Computed values

VSe2 (vanadium diselenide), ultrathin sheet
functional: DFT-r2SCAN
remark: doubtful
N(E) within ~0.2 eV of EF: 0.443 states/eV per atom
largest single-site spin moment (m_max): 1.265 μ_B

MoZrSiGe [Pmmm]
functional: DFT-PBE
N(E) within ~0.2 eV of EF: 0.570 states/eV per atom
⟨vF⟩: 5.344 10⁵ m/s

Ag3Sn intermetallic [P-6m2], under an applied pressure of 5 GPa
functional: WC
N(E) within ~0.2 eV of EF: 0.262 states/eV per atom
⟨vF⟩: 12.39 10⁵ m/s

ruthenium zirconium nickel silicide RuZr3Ni2Si3 [P3m1]
functional: r2SCAN+rVV10
remark: doubtful
N(E) within ~0.2 eV of EF: 0.187 states/eV per atom

scandium gallium antimonide ScGaSb2 [R-3m]
functional: DFT-PBEsol
N(E) within ~0.2 eV of EF: 0.619 states/eV per atom
⟨vF⟩: 5.946 10⁵ m/s

Nb3Mo3PtAl intermetallic [R3]
functional: DFT-PBE
N(E) within ~0.2 eV of EF: 1.231 states/eV per atom

CoI2 (cobalt iodide) [R-3m], under an applied pressure of 3 GPa
functional: DFT (LDA)
N(E) within ~0.2 eV of EF: 0.713 states/eV per atom
⟨vF⟩: 3.161 10⁵ m/s
spin polarization around the Fermi energy: 74.96 %
largest single-site spin moment (m_max): 0.871 μ_B

titanium tungsten silicide Ti3WSi4 [Pm]
functional: DFT-PBE
N(E) within ~0.2 eV of EF: 0.558 states/eV per atom